Calculated properties

We ran rev-vdW-DF2 with HSE06 band edges on Si at an interstitial site in ordered In0.75Al0.25As (space group P-43m) (atomically ordered alloy, each species in equilibrium with its pure elemental phase) (remark: a lower state may be missing; not checked against measurements) and found that its midgap formation energy is 2.39 eV and its stable charge state q at midgap EF is 2 e.
When Sc4Rh7Ge6 (space group Im-3m) (r2SCAN-optimized geometry) is calculated with r2SCAN, the G/A (ballistic) across (001) is 0.341 ×10¹⁵ S/m², the G/A (ballistic) across (110) is 0.357 ×10¹⁵ S/m² and the G/A (ballistic) across (111) is 0.360 ×10¹⁵ S/m².
When aqueous [Cr(NO3)(H2O)5]²⁺ (octahedral, quartet, ligand bound by 1 O; ligand, in any protonation state: nitrate) is calculated with B3LYP-D4/C-PCM with no outer waters, the Cr–O(ligand) bond length is 1.971 Å, the r_min(Cr–O_water) is 1.984 Å and the longest Cr–water bond distance is 2.005 Å.
When the etch step (*O)(*Si)(*SiF)SiF + HF(g) → (*O)(*Si)SiF2 + *SiHF (HF breaking the Si-Si dimer bond; O inserted in one of its back bonds) on fluorine-passivated Si(100)-2×1 surface with one fluorine atom on each dimer atom (computational cell spanning 1.18 nm² in the surface plane) is calculated with r2SCAN+rVV10, the Si-F distance at the transition state (a bond that the reaction forms) is 1.96 Å, the Si-H distance at the transition state (a bond that the reaction forms) is 2.03 Å, the fluorine–hydrogen separation in the transition state for the bond that breaks is 1.02 Å, the TS bond distance of the Si–Si bond cleaved in the reaction is 3.01 Å and the lower bound on the imaginary frequency of the transition state is 390 1/cm.
We ran r2SCAN on an extra Rh atom in amorphous Ni50Zr50 (relaxed from the largest voids, mean over sites) (remark: a learned potential made the glass) and found that its QTAIM charge of Rh at the saddle point of the hop with the smallest migration barrier is -1.52 e, its Rh Bader volume in the transition state for the lowest-barrier migration hop is 22.0 Å^3, its Rh magmom at the transition state of the easiest hop is 0.0 μ_B and its distance between Rh and the closest neighboring atom at the saddle point of the lowest-barrier jump is 2.45 Å.
When an H atom (neighbours Ga at 1.56 Å (which has 3 O); nearest O at 2.74 and 2.89 Å) at an O vacancy holding two H (charge +2; as one H on metal and a hydroxyl; the missing O was bonded to 2 Ga and 2 Zn; nearest metals Ga at 1.8 Å, Zn at 2.6 Å, Zn at 2.9 Å, Ga at 3.0 Å and Zn at 3.1 Å) in amorphous Ga-Zn oxide (Ga:Zn = 1:1) is calculated with HSE06 on r2SCAN geometries (remark: such values missed their lab check, which had only other elements; a learned potential made the glass), the ²H quadrupolar coupling constant (C_Q) is 0.076 MHz and the EFG asymmetry parameter η is 0.04.
We ran r2SCAN-D4//ωB97X-D3(BJ) on the gas-phase dissociation WCl5(OMe2) → WCl5 + Me2O (remark: not checked against measurements) and found that its bond dissociation energy at 0 K is 0.79 eV.
We ran r2SCAN+rVV10 on imidazole adsorbed on amorphous Si3N4 with 4.3 NH2 and 4.3 NH per nm² (undissociated, 0.86 molecules/nm²) (remark: one small patch, and a learned potential made the glass; the surface is metastable, as it has a lower form) and found that its adsorption-induced deformation energy of the surface is 0.14 eV, its adsorbate distortion energy is 0.03 eV, its adsorbate-surface interaction energy E_int at the adsorbed geometry is -1.13 eV and its nonlocal vdW term of the adsorption energy is -0.29 eV.